Simulation summary

SevenNet-l3i5 (machine-learned potential) predicts that a neutral As vacancy (site 1 of 5) in Ga6PAs5 (space group P3m1) (36-atom cell, from the pure elements) has an E_form of 2.56 eV.